Relaxed structures from a DFT study of As substituting for Si at the coincidence interface of Si-terminated CoSi2(111) with bcc Ta(110)

They can include metastable forms and reference structures, such as a clean host or a free molecule. Learned potentials proposed many of the starting structures, and made any amorphous part.

A slab (AsCo40Si79Ta64), relaxed in r2SCAN with the first 46 atoms held:
184
Lattice="-7.5171 6.51 0 -11.2757 -6.51 0 0 0 32.52" pbc="T T F"
Ta -9.664 -2.753 13.342
Ta -4.026 0.502 13.342
Ta -9.884 -5.532 13.446
Ta -7.089 -3.872 13.446
Ta -4.246 -2.277 13.446
Ta -1.451 -0.617 13.446
Ta -12.078 1.443 13.362
Ta -6.44 4.698 13.362
Ta -12.563 -4.245 13.474
Ta -12.2 -1.425 13.501
Ta -6.924 -0.99 13.474
Ta -14.822 -0.315 13.495
Ta -9.559 0.113 13.534
Ta -6.562 1.83 13.501
Ta -9.183 2.94 13.495
Ta -3.922 3.368 13.534
Si -11.538 -5.493 15.456
Si -13.61 -2.161 15.462
Si -5.9 -2.238 15.456
Si -7.972 1.094 15.462
Si -15.421 1.192 15.481
Si -9.783 4.447 15.481
Si -9.727 -1.806 15.61
Si -11.273 0.977 15.641
Si -4.089 1.449 15.61
Si -5.635 4.232 15.641
Co -11.519 -3.186 15.871
Co -13.409 0.112 15.93
Co -5.881 0.069 15.871
Co -7.771 3.367 15.93
Co -7.893 -3.146 15.977
Co -2.255 0.109 15.977
Co -17.198 -0.037 16.06
Co -11.56 3.218 16.06
Co -9.548 0.086 16.647
Co -3.91 3.341 16.647
Si -13.279 -4.304 16.847
Si -7.641 -1.049 16.847
Si -9.732 -4.263 16.88
Si -4.094 -1.008 16.88
Si -13.495 2.228 16.899
Si -7.856 5.483 16.899
Si -11.634 -1.023 17.003
Si -15.302 -0.924 17.036
Si -5.996 2.232 17.003
Si -9.663 2.331 17.036
Ta -11.329 -6.341 6.498
Ta -8.505 -4.714 6.499
Ta -11.089 -3.485 6.501
Ta -5.691 -3.086 6.498
Ta -13.675 -2.271 6.509
Ta -8.273 -1.862 6.498
Ta -2.867 -1.459 6.498
Ta -16.259 -1.054 6.502
Ta -10.857 -0.642 6.508
Ta -5.451 -0.23 6.501
Ta -13.436 0.573 6.501
Ta -8.037 0.985 6.509
Ta -2.636 1.392 6.498
Ta -10.621 2.202 6.502
Ta -5.219 2.613 6.508
Ta -7.798 3.829 6.501
Ta -9.916 -5.528 8.75
Ta -4.278 -2.273 8.75
Ta -12.503 -4.305 8.757
Ta -7.096 -3.901 8.751
Ta -15.084 -3.085 8.771
Ta -9.684 -2.676 8.754
Ta -12.268 -1.46 8.77
Ta -6.865 -1.05 8.756
Ta -1.458 -0.646 8.751
Ta -14.851 -0.242 8.761
Ta -9.447 0.17 8.771
Ta -4.046 0.58 8.754
Ta -12.029 1.384 8.758
Ta -6.63 1.796 8.77
Ta -9.213 3.012 8.762
Ta -6.391 4.639 8.758
Ta -11.318 -6.341 11.081
Ta -8.505 -4.711 11.079
Ta -11.114 -3.497 11.08
Ta -5.681 -3.086 11.081
Ta -13.685 -2.275 11.135
Ta -8.262 -1.865 11.089
Ta -2.867 -1.456 11.079
Ta -16.25 -1.047 11.1
Ta -10.862 -0.647 11.105
Ta -5.477 -0.242 11.08
Ta -13.451 0.559 11.087
Ta -8.047 0.98 11.135
Ta -2.624 1.39 11.089
Ta -10.612 2.208 11.1
Ta -5.224 2.608 11.105
Ta -7.814 3.814 11.087
Si -11.636 -3.125 18.398
Si -7.907 -3.129 18.38
Si -17.289 0.117 18.429
Si -13.527 0.144 18.442
Si -5.998 0.13 18.396
Si -2.27 0.124 18.38
Si -11.65 3.371 18.429
Si -7.889 3.399 18.441
Si -9.883 0.188 18.776
Si -4.243 3.44 18.775
Co -13.567 -4.177 19.083
Co -9.793 -4.21 19.147
Co -4.156 -0.957 19.147
Co -7.932 -0.918 19.078
Co -13.56 2.318 19.166
Co -7.922 5.572 19.164
Co -11.722 -0.982 19.26
Co -15.416 -0.886 19.297
Co -6.086 2.272 19.26
Co -9.777 2.369 19.298
Si -11.687 -5.279 19.944
Si -6.052 -2.022 19.948
Si -9.786 -2.062 19.985
Si -13.56 -2.042 20.045
Si -4.149 1.191 19.983
Si -15.433 1.274 19.997
Si -11.716 1.254 20.031
Si -9.796 4.53 19.996
Si -6.078 4.508 20.027
Si -7.922 1.214 20.052
Si -13.559 -4.198 21.476
Si -9.797 -4.189 21.492
Si -7.918 -0.942 21.462
Si -4.162 -0.939 21.492
Si -13.567 2.322 21.514
Si -7.929 5.577 21.511
Si -15.446 -0.934 21.591
Si -11.69 -0.947 21.567
Si -9.804 2.317 21.59
Si -6.057 2.302 21.566
Co -11.686 -5.265 22.236
Co -6.054 -2.009 22.243
Co -13.567 -2.046 22.313
Co -9.783 -2.02 22.272
Co -15.445 1.248 22.288
Co -11.693 1.229 22.307
Co -7.931 1.2 22.325
Co -4.153 1.229 22.267
Co -9.805 4.497 22.289
Co -6.059 4.478 22.304
Si -11.672 -3.11 23.066
Si -7.919 -3.102 23.073
Si -13.572 0.142 23.077
Si -9.817 0.139 23.102
Si -6.03 0.147 23.08
Si -17.334 0.157 23.058
Si -2.282 0.157 23.058
Si -11.696 3.412 23.062
Si -7.933 3.393 23.08
Si -4.175 3.389 23.088
Si -6.039 -2.022 24.546
Si -11.678 -5.274 24.558
Si -13.567 -2.031 24.605
Si -9.808 -2.024 24.567
Si -15.446 1.25 24.594
Si -11.682 1.226 24.61
Si -7.931 1.228 24.602
Si -4.17 1.225 24.581
Si -9.803 4.493 24.594
Si -6.049 4.482 24.603
Co -17.323 0.147 25.344
Co -2.273 0.158 25.341
Co -11.668 -3.106 25.357
Co -7.919 -3.086 25.365
Co -13.579 0.147 25.36
Co -9.81 0.138 25.396
Co -6.048 0.136 25.374
Co -11.701 3.417 25.352
Co -7.934 3.39 25.368
Co -4.168 3.394 25.375
Si -13.558 -4.192 26.024
Si -9.806 -4.203 25.994
Si -15.452 -0.943 26.018
Si -11.712 -0.942 26.006
Si -4.144 -0.927 25.997
Si -13.561 2.309 25.995
Si -9.828 2.331 26.004
Si -6.042 2.32 26.006
Si -7.925 5.575 26.011
As -7.928 -0.931 26.261
